Calculated properties

| Formula | Space group | Method | Formation energy [eV/atom] |
|---|---|---|---|
| GaYO3 | R3c | DFT-PBEsol | -2.80 |